| Crystal | Symmetry | Case | Method | Remark | Result |
|---|---|---|---|---|---|
| monoclinic Na2CaZn2O4 (sodium calcium zinc oxide) | C2/m, monoclinic | Au_Zn, 1 in 6 | SOGGA11 | - | net spin moment of the cell 1 μB; largest spin moment on one atom 0.265 μB |
| CsCl-type ZrCo | - | Zr_Co^×, 32-atom cell | r2SCAN meta-GGA | not the ground state; doubtful: two programs disagree under PBEsol | net spin moment of the cell 15.95 μB; largest spin moment on one atom 1.444 μB |
| CuCrGeS4 | C2/m | neutral S-on-Ge antisite, 28-atom cell | DFT (PBEsol) | doubtful: it relaxed to a cell whose proportions differ from the given one's by over 8% | net spin moment of the cell 0.000 μB; largest spin moment on one atom 2.392 μB |
| tetragonal RbBe4As3 (rubidium beryllium arsenide) | P4/mmm, tetragonal | V_As^× (4-fold site), 32-atom cell | DFT-LDA | doubtful: the moment doesn't fit the electron count, so bands are partly filled on this k-mesh | net spin moment of the cell 0.771 μB; largest spin moment on one atom 0.020 μB |
| orthorhombic SiS2 | - | Cu_Si, 1 in 12 | rVV10 | - | net spin moment of the cell 1 μB; largest spin moment on one atom 0.190 μB |
| Fe3Al2Si3 | P-1 | Sb substituting for Si (6-fold site), 1 in 12 | WC | - | net spin moment of the cell 0.991 μB; largest spin moment on one atom 0.379 μB |
| scheelite-type SrMoO4 | I41/a, tetragonal | Y_Mo, 12.5% Y | r2SCAN+D3(BJ) | - | net spin moment of the cell 3 μB; largest spin moment on one atom 0.631 μB |
| triclinic K6CuSi2O8 | P-1, triclinic | P_O (site 4 of 4), 1 in 16 | DFT (PBEsol) | doubtful: two programs disagree under PBEsol | net spin moment of the cell 1 μB |
| tetragonal YCuOSe | P4/nmm, tetragonal | Ni_Cu, 1 in 8 | r2SCAN meta-GGA | - | net spin moment of the cell 1 μB; largest spin moment on one atom 0.735 μB |
| trigonal ordered WSe0.5Te1.5 | P-3m1, trigonal | P_Se, 1 in 8 | DFT-LDA | doubtful: the moment doesn't fit the electron count, so bands are partly filled on this k-mesh | net spin moment of the cell 0.545 μB; largest spin moment on one atom 0.145 μB |
| cubic perovskite CsMnCl3 | - | Bi_Mn, 1 in 8 | DD-PBE0 | - | net spin moment of the cell 4 μB; largest spin moment on one atom 4.543 μB |
| tetragonal Ba4Zr3O10 (barium zirconium oxide) | I4/mmm, tetragonal | P_O (site 3 of 4), 1 in 20 | MS0 | doubtful | net spin moment of the cell 0.334 μB; largest spin moment on one atom 0.123 μB |
| cubic Rb2MgCdF6 (rubidium magnesium cadmium fluoride) | Fm-3m, cubic | Cu_Cd, 1 in 4 | r2SCAN meta-GGA | - | net spin moment of the cell 1 μB; largest spin moment on one atom 0.805 μB |
| Cu3PS4 | Pmn21 | Sb substituting for S (site 2 of 3), 3.12% Sb | r2SCAN meta-GGA | - | net spin moment of the cell 1 μB; largest spin moment on one atom 0.166 μB |
| hexagonal RaIn2P2 (radium indium phosphide) | P63/mmc, hexagonal | V_In^×, 30-atom cell | EV93 | - | net spin moment of the cell 1.003 μB; largest spin moment on one atom 0.111 μB |
| Li2TlAlSe4 | I-4 | neutral Al vacancy, 40-atom cell | mTASK | - | net spin moment of the cell 1 μB; largest spin moment on one atom 0.323 μB |
| hexagonal intermetallic Ti2FeAl3 | P63/mmc, hexagonal | V_Ti^×, 36-atom cell | SOGGA | - | net spin moment of the cell 0.005 μB; largest spin moment on one atom 0.004 μB |
| wurtz-kesterite Li2ZnSnSe4 | - | Pb_Li (site 1 of 2), 1 in 8 | DFT-LDA | doubtful | net spin moment of the cell 0.014 μB; largest spin moment on one atom 0.002 μB |
| rhombohedral Mg3Zn4Se7 (magnesium zinc selenide) | R3m, rhombohedral | Bi_Se (site 7 of 7), 1 in 21 | r2SCAN meta-GGA | - | net spin moment of the cell 1 μB; largest spin moment on one atom 0.332 μB |
| rhombohedral Na3InCl6 (sodium indium chloride) | R-3, rhombohedral | V_Na^× (site 2 of 2), 30-atom cell | DFT (PBEsol) | - | net spin moment of the cell 1 μB; largest spin moment on one atom 0.128 μB |
| PbHfO3 | P21/m | Sb substituting for Pb, 12.5% Sb | DFT (PBEsol) | doubtful | net spin moment of the cell 0.311 μB; largest spin moment on one atom 0.011 μB |
| monoclinic Ba4Mg2AsO5 | C2, monoclinic | close pair | r2SCAN meta-GGA | doubtful | net spin moment of the cell 0.500 μB; largest spin moment on one atom 0.155 μB; interaction energy of the pair (negative for attraction) -3.571 eV |
| rhombohedral RbKSr2I6 (rubidium potassium strontium iodide) | R3, rhombohedral | Se_I (site 1 of 2), 1 in 18 | DFT (PBEsol) | - | net spin moment of the cell 1 μB; largest spin moment on one atom 0.680 μB |
| orthorhombic Cs2AgCl3 (cesium silver chloride) | Pnma, orthorhombic | H_i^×, 48-atom cell | BEEF-vdW | - | net spin moment of the cell 1 μB; largest spin moment on one atom 0.280 μB |
| tetragonal SnGeSi2O8 | P-4, tetragonal | N_O (next to 1 Si), 1 in 16 | TASK | - | net spin moment of the cell 1 μB; largest spin moment on one atom 0.650 μB |
| monoclinic Ga3AlP2Sb2 | C2, monoclinic | Ga_Sb^×, 32-atom cell | AM05 | doubtful | net spin moment of the cell 0.275 μB; largest spin moment on one atom 0.042 μB |
| trigonal BaTiAs2O8 | P-3, trigonal | N_O (4-fold site), 1 in 24 | r2SCAN meta-GGA | - | net spin moment of the cell 1 μB; largest spin moment on one atom 0.647 μB |
| chalcopyrite MgSiP2 | - | Ru_Mg, 1 in 10 | r2SCAN+rVV10 | - | net spin moment of the cell 2 μB; largest spin moment on one atom 1.085 μB |
| rhombohedral InGaAl2P4 (indium gallium aluminum phosphide) | R3m, rhombohedral | V_P^× (next to 1 Al and 3 In), 32-atom cell | r2SCAN meta-GGA | doubtful: the moment doesn't fit the electron count, so bands are partly filled on this k-mesh | net spin moment of the cell 0.556 μB; largest spin moment on one atom 0.060 μB |
| tetragonal CuMn2Se4 (copper manganese selenide) | I41/amd, tetragonal | Co_Mn, 1 in 8 | HSE06 hybrid DFT | - | net spin moment of the cell 24 μB; largest spin moment on one atom 4.149 μB |
| triclinic Na2BSO4F3 | P-1, triclinic | N_O (site 2 of 4), 6.25% N | r2SCAN meta-GGA | - | net spin moment of the cell 1 μB; largest spin moment on one atom 0.521 μB |
| rhombohedral In3GaAl3N7 (indium gallium aluminum nitride) | R3m, rhombohedral | V_In^× (site 2 of 3), 42-atom cell | r2SCAN+rVV10 | - | net spin moment of the cell 3 μB; largest spin moment on one atom 0.658 μB |